Computed values

In2TeS, two-dimensional structure; DFT-PBE (remark: doubtful: it includes the strain energy of another functional's geometry); ΔEf -0.41 eV per atom